| Crystal | Symmetry | Functional | L* | CIELAB a* | Colour coordinate b* | C* (CIELAB color) |
|---|---|---|---|---|---|---|
| Zn3Cu2Ca4 | C2/m | r²SCAN | 86 | 3 | 5 | 6 |
| niobium tin carbide MAX phase | - | r²SCAN | 73 | 4 | -1 | 5 |
| ZrCuAgAl | F-43m | r²SCAN | 71 | 8 | 1 | 8 |
| Al4NiTb | Cmcm | r²SCAN | 80 | -1 | -1 | 1 |
| HfTi3N4 | Cmmm | r²SCAN | 89 | -7 | 45 | 45 |
| Ca6Si2Bi | Immm | r²SCAN | 70 | 2 | -10 | 11 |
| AgZrSc2 | P4/mmm | r²SCAN | 80 | 0.00 | 5 | 5 |
| La6Ag5Au | Cmmm | r²SCAN | 79 | -9 | 8 | 12 |
| ordered CaZn2In1.5Ga0.5 | P-4m2 | r²SCAN | 82 | 0.00 | 4 | 4 |
| Zn6Pt5Ni | P2/m | r²SCAN | 80 | 0.00 | 5 | 5 |
| AlZn6PtBa2 | R-3m | r²SCAN | 82 | -1 | 4 | 5 |
| GaAu2Ca | P63/mmc | r²SCAN | 85 | -2 | 20 | 20 |
| In4Pd2MgSr | Amm2 | r²SCAN | 82 | 0.00 | 3 | 3 |
| Ag2AuAl | I4/mmm | r²SCAN | 88 | 1 | -1 | 2 |
| Sn3AgPd4La2 | P-4m2 | r²SCAN | 75 | 1 | 13 | 13 |
| Ir4Sn3Si | Pm | r²SCAN | 76 | 1 | 3 | 3 |